{"compound": "Ag4Se3", "space_group": "I41/amd", "method": "HISS", "N(E) within ~0.4 eV of E_F [states/eV per atom]": 0.330}